First-principles data

GeV3O9 [Cc, #9] by r2SCAN+U and HSE06 -> elastic constant (C44) 19.8 GPa, elastic constant (C55) 46.8 GPa, elastic constant (C66) 44.7 GPa, elastic constant (C15) -12.4 GPa, elastic constant (C25) 3.5 GPa, elastic constant (C35) 11.5 GPa